First-principles data

* MoPt2-type Pt<sub>2</sub>W, (001)-oriented surface: RPBE E<sub>vac</sub> − E<sub>F</sub> 5.29 eV
* Sc4ZrN4 (R-3m), (0001) surface: DFT-r2SCAN E<sub>vac</sub> − E<sub>F</sub> 4.58 eV
* SnAgY (P-62m), (30-31)-oriented surface: DFT-r2SCAN E<sub>vac</sub> − E<sub>F</sub> 3.87 eV
* Magnéli phase V<sub>6</sub>O<sub>11</sub>, (102)-oriented surface: r2SCAN+rVV10 E<sub>vac</sub> − E<sub>F</sub> 4.92 eV
* Ga<sub>5</sub>Co<sub>2</sub>La (Immm), (101)-oriented surface: DFT-r2SCAN E<sub>vac</sub> − E<sub>F</sub> 4.57 eV
* Cu<sub>4</sub>TlSe<sub>3</sub> (P4/mmm), (101)-oriented surface: DFT-r2SCAN E<sub>vac</sub> − E<sub>F</sub> 4.54 eV
* Bi<sub>2</sub>Ir (P2<sub>1</sub>/c), (001)-oriented surface: r2SCAN+rVV10 E<sub>vac</sub> − E<sub>F</sub> 4.37 eV
* Ca2Pt7AlP3 (I-4m2), (114) surface: DFT-r2SCAN E<sub>vac</sub> − E<sub>F</sub> 4.60 eV
* antiperovskite La3InN (Pm-3m), (211) surface: r2SCAN+rVV10 E<sub>vac</sub> − E<sub>F</sub> 2.63 eV
* V2Ru3Be (P-3m1), (10-12) surface: DFT-r2SCAN E<sub>vac</sub> − E<sub>F</sub> 4.81 eV
* SnNi<sub>2</sub>Sc<sub>2</sub> (P4/mbm), (111)-oriented surface, no spin: DFT-r2SCAN E<sub>vac</sub> − E<sub>F</sub> 3.79 eV
* Sc5Ru3 (P63/mcm), (11-22) surface: DFT-r2SCAN E<sub>vac</sub> − E<sub>F</sub> 3.50 eV